Simulation summary

DFT (PBEsol) run on Ta (space group Im3̄m), Ti randomly substituted for Ta, N_defects/N_sites = 25.0/100 finished: typical distance from Ti to the nearest Ti = 2.84 Å, typical distance from Ti to the nearest Ta = 2.80 Å, typical distance from Ta to the nearest Ta = 2.80 Å
DFT (r2SCAN) run on hydrogen interstitial near the heterointerface of an amorphous HfO₂ film on amorphous SiO₂, d = 3.4 Å from interface 1 into a-SiO₂, bonding: 1 O (q = +1), 1 Si (q = -1) (remark: one site in one model; the same calculation in HSE06 missed its lab check) finished: effective correlation energy U (charge 0) = -2.91 eV